First-principles data

At the PBEsol level, a 0.7-micrometre layer of InP containing 1 × 10¹⁵ dopant atoms per cubic centimetre shows a formation enthalpy from the binaries of 0.0 meV/atom.